Calculated properties

F6 In1 Mo1 (space group Imma) was studied in DFT-PBEsol, where its mean atomic volume equals 21.0 Å³ per atom.
Within hybrid DFT (HSE06), Cl8 Mg5 Nb2 Se4 (space group P-3m1) is found to have a calculated energy band gap of 0.62 eV.